HSE06-D3(BJ)//r²SCAN+rVV10 with a ωB97M-V cluster correction run on α-cristobalite SiO2(101) with 4.9 single silanols per nm², reaction O-GeCl3* + NH3 → O-GeCl2(NH2)* + HCl (co-reactant's ligand exchange; following O-H* + GeCl4 → O-GeCl3* + HCl; the grafted Ge is bonded to one O of the surface), 1.63 nm² cell (remark: r2SCAN+rVV10 missed its lab check on barriers) finished: activation energy from the adsorbed state = 0.92 eV, transition-state energy relative to the separated reactants = 0.11 eV, back-reaction barrier from the surface-bound products = 0.33 eV, effective activation barrier E_eff (maximum height of any state above any preceding state, desorption included) = 1.01 eV
RPBE//r²SCAN+rVV10 run on H-terminated Ge(110) with one H per top-layer Ge atom, etch step Br2(g) → Br (held as an anion, near the surface but with no covalent bond to it) + Br (on the site's own Ge and its neighbour Ge), with the surface's Ge-Ge (the named bond) parted (the first reaction of Br2 near the Ge-Ge chain bond of (*Ge)(*GeH)2GeBr), cell area 1.36 nm² (remark: r2SCAN+rVV10 missed its lab check on barriers; a lower path may exist; another bond may react more easily) finished: activation energy from the adsorbed state = 0.95 eV, transition-state energy relative to the separated reactants = 0.92 eV, backward reaction barrier = -0.10 eV, Ea,overall (largest rise from any state to a later one) = 1.06 eV